Simulation summary

When zirconium nickel gold silicide (ZrNiAuSi$_2$) (space group #119) is calculated with PBEsol, the elastic modulus C$_{33}$ is 280.3 GPa, the elastic modulus C$_{44}$ is 67.92 GPa, the Poisson's ratio ν$_H$ in the Hill approximation is 0.332, the polycrystalline longitudinal sound velocity is 5.388 km/s, the isotropic aggregate V$_S$ is 2.701 km/s and the Debye temperature derived from elastic moduli is 365.4 K. We ran r²SCAN-L on calcium aluminum gallium nitride (Ca$_2$AlGaN$_2$) (space group #119) (remark: doubtful: it includes the strain energy of another functional's geometry) and found that its ΔE$_f$ is -0.89 eV atom⁻¹. When manganese(III) bromide (space group #148) (ferromagnetic configuration) is calculated with r²SCAN, the net spin moment is 1.00 Bohr magnetons per atom. When RuNiPt$_5$Al intermetallic (space group #25) is calculated with PBEsol, the N(E) within ~0.2 eV of E$_F$ is 1.314 states/eV per atom. We ran LDA on CuClI (space group #1) (P1 chemical order, 50% hetero-pairs) (remark: doubtful: it includes the strain energy of another functional's geometry) and found that its relative energy vs. the P-1 ordering with 54% heteroatomic pairs is 15.91 meV atom⁻¹. When PdAl$_2$ intermetallic (space group #225) (at p = 16 GPa) is calculated with r²SCAN, the N(E) within ~0.2 eV of E$_F$ is 0.344 states/eV per atom and the average electron speed at the Fermi level is 11.40 10⁵ m/s. We ran PBEsol on Co$_4$Pd intermetallic (space group #166) (spin-paired calculation) (remark: doubtful) and found that its ΔE vs. the FM-initialized calculation is 222.3 meV per Co atom. We ran rev-vdW-DF2 on gold aluminum gallium sulfide (Au$_2$AlGaS$_4$) (space group #23) and found that its cell volume per atom is 21.6 Å^3/atom. We ran vdW-DF3-opt2 on strontium gold arsenide (SrAuAs) (space group #194) and found that its elastic modulus C$_{44}$ is 28.16 GPa, its Poisson's ratio ν$_H$ in the Hill approximation is 0.261, its polycrystalline longitudinal sound velocity is 3.645 km/s, its isotropic aggregate V$_S$ is 2.074 km/s and its Debye temperature derived from elastic moduli is 236.1 K. When FeNb2S6 (space group Cm) is calculated with DSH, the theoretical band-gap energy is 1.76 eV. When tungsten titanium sulfide (WTi$_2$S$_6$) (space group #187) (same cell size and shape as WMo$_2$S$_6$) is calculated with r²SCAN, the theoretical band-gap energy is 0.00 eV. We ran HSE06 on CaCuSbTe3 (space group P21/m) and found that its theoretical smallest direct gap is 1.188 eV.